## beta-Si3N4 [P63/m], vacancy of N, on the N site with 3 Si neighbours at a mean 1.74 Å, net spin 1 μB at charge 0 and 0 μB at charge -1, in a metastable form at charge 0
DFT-HSE06 results
remark: such energies were too low in their lab check
vertical emission energy if radiative (electron capture at charge 0): 1.79 eV
vertical photoionization energy (electron release from charge -1): 3.79 eV
vertical emission energy if radiative (hole capture at charge -1): 1.98 eV
vertical photoionization energy (hole release from charge 0): 3.98 eV

## monoclinic HfO2 [P21/c], interstitial Mo, net spin 1 μB at charge -3 and 0 μB at charge -4
DD-r²SCAN results
remark: one charge is never the lowest (negative U); the host also self-traps holes; such values missed their lab check
vertical emission energy if radiative (hole capture at charge -4): 5.14 eV

## diamond cubic Si [Fd-3m], interstitial vanadium (V, which isn't a vacancy), net spin 3 μB at charge +2 and 4 μB at charge +1
HISS results
remark: this level is far from its measurements; such values missed their lab check
vertical emission energy if radiative (electron capture at charge +2): 0.78 eV
vertical photoionization energy (electron release from charge +1): 0.81 eV
vertical emission energy if radiative (hole capture at charge +1): 0.61 eV
vertical photoionization energy (hole release from charge +2): 0.64 eV

## monoclinic zirconium(IV) oxide [P2_1/c], Ru_Zr, μ_tot(q = -3) = 1 μB, μ_tot(q = -4) = 0 μB, q = -4 in a metastable atomic configuration
DFT-r2SCAN results
remark: one charge is never the lowest (negative U); it has rearranged away from the named sites; the host also self-traps holes; such energies were too low in their lab check
vertical emission energy if radiative (hole capture at charge -4): 3.23 eV

## wurtzite gallium mononitride [P6_3mc], (V_N–In_Ga) defect complex, net magnetization 0 μB (q = +3), 1 μB (q = +2)
DFT-r2SCAN results
remark: one charge would lose its carrier to a band; such energies were too low in their lab check
vertical emission energy if radiative (electron capture at charge +3): 2.08 eV
vertical photoionization energy (hole release from charge +3): 0.28 eV

## wurtzite ZnO [P63mc], Mn on Zn's site, net spin 3 μB at charge +2 and 4 μB at charge +1
DD-r²SCAN results
remark: such values missed their lab check
vertical emission energy if radiative (electron capture at charge +2): 1.65 eV
vertical photoionization energy (hole release from charge +2): 1.69 eV

## 4H-SiC [P63mc], Os on Si's site, on the quasi-cubic site of Si, net spin 2 μB at charge +2 and 1 μB at charge +1
DD-r²SCAN results
remark: such values missed their lab check
vertical emission energy if radiative (electron capture at charge +2): 2.74 eV
vertical photoionization energy (electron release from charge +1): 3.25 eV
vertical emission energy if radiative (hole capture at charge +1): 0.25 eV
vertical photoionization energy (hole release from charge +2): 0.76 eV

## α-quartz silicon(IV) oxide, Fe_Si, net magnetization 3 μB (q = +1), 4 μB (q = 0)
DFT-HSE06 results
remark: such energies were too low in their lab check
vertical emission energy if radiative (electron capture at charge +1): 6.10 eV
vertical photoionization energy (hole release from charge +1): 1.72 eV

## zinc-blende indium monophosphide [F-43m], H_i, μ_tot(q = 0) = 1 μB, μ_tot(q = -1) = 0 μB, q = 0 in a metastable atomic configuration
DFT-HSE06 results
remark: one charge is never the lowest (negative U); such energies were too low in their lab check
vertical emission energy if radiative (electron capture at charge 0): 0.35 eV
vertical photoionization energy (electron release from charge -1): 1.25 eV
vertical emission energy if radiative (hole capture at charge -1): 0.10 eV
vertical photoionization energy (hole release from charge 0): 1.00 eV

## CuAu-I ordered In0.5Ga0.5As [P-4m2], Ir_Ga, net magnetization 0 μB (q = +2), 1 μB (q = +1)
DFT-HSE06 results
remark: such energies were too low in their lab check
vertical emission energy if radiative (electron capture at charge +2): 0.43 eV
vertical photoionization energy (hole release from charge +2): 0.20 eV

## bixbyite diindium trioxide [Ia-3], Ni_In, In site with 6 O ligands, mean bond length 2.18 Å, net spin moment 1 μB when the charge is 0 and 2 μB when it is -1
DFT-r2SCAN results
remark: the host also self-traps holes; such energies were too low in their lab check
vertical emission energy if radiative (hole capture at charge -1): 0.47 eV

## alpha-germanium, N_Ge, net magnetization 0 μB (q = +1), 1 μB (q = 0)
HISS results
remark: such values missed their lab check
vertical emission energy if radiative (electron capture at charge +1): 0.48 eV
vertical photoionization energy (electron release from charge 0): 0.55 eV
vertical emission energy if radiative (hole capture at charge 0): 0.51 eV
vertical photoionization energy (hole release from charge +1): 0.58 eV

## wurtzite aluminium nitride [P6_3mc], N_Al, μ_tot(q = 0) = 0 μB, μ_tot(q = -1) = 1 μB, q = 0 in a metastable atomic configuration
DD-r²SCAN results
remark: a lower electronic state was found; such values missed their lab check
vertical emission energy if radiative (electron capture at charge 0): 2.67 eV
vertical photoionization energy (electron release from charge -1): 5.11 eV
vertical emission energy if radiative (hole capture at charge -1): 1.53 eV
vertical photoionization energy (hole release from charge 0): 3.98 eV

## beta-gallium sesquioxide [C2/m], As_O, O site with Ga coordination number 3 and average bond distance 1.91 Å, supercell moment 0 μB for charge +3, 1 μB for charge +2, metastable atomic arrangement for charge +3
DD-r²SCAN results
remark: it has rearranged away from the named sites; a lower electronic state was found; one charge is never the lowest (negative U); such values missed their lab check
vertical emission energy if radiative (electron capture at charge +3): 0.40 eV
vertical photoionization energy (electron release from charge +2): 4.52 eV

## zinc-blende SiGe [F-43m], interstitial H, an ordered alloy, net spin 1 μB at charge 0 and 0 μB at charge -1
DFT-HSE06 results
remark: one charge is never the lowest (negative U); such energies were too low in their lab check
vertical emission energy if radiative (electron capture at charge 0): 0.78 eV
vertical photoionization energy (electron release from charge -1): 1.01 eV
vertical emission energy if radiative (hole capture at charge -1): 0.08 eV
vertical photoionization energy (hole release from charge 0): 0.31 eV

## cubic yttrium sesquioxide, V_O, net magnetization 1 μB (q = +1), 0 μB (q = 0)
DFT-HSE06 results
remark: the host also self-traps holes; such energies were too low in their lab check
vertical emission energy if radiative (hole capture at charge 0): 3.40 eV
vertical photoionization energy (hole release from charge +1): 4.94 eV

## InGaZnO4 [P2/m], Si on Ga's site next to a vacancy of O, with its cations ordered, on the O site with 2 Ga + 2 Zn neighbours at a mean 1.99 Å, net spin 1 μB at charge +2 and 0 μB at charge +1, in a metastable form at charge +2
DD-r²SCAN results
remark: one charge is never the lowest (negative U); the pair isn't bound at some charges; such values missed their lab check
vertical emission energy if radiative (electron capture at charge +2): 0.48 eV
vertical photoionization energy (electron release from charge +1): 3.11 eV
vertical emission energy if radiative (hole capture at charge +1): 0.97 eV
vertical photoionization energy (hole release from charge +2): 3.61 eV